First-principles data

## N2 Te1 Zr2 in P6₃/mmc
PBEsol results
heat of formation: -1.56 eV/atom

## Ga1 Hf4 N2 Ni1 in P-6m2
PBEsol results
heat of formation: -1.14 eV/atom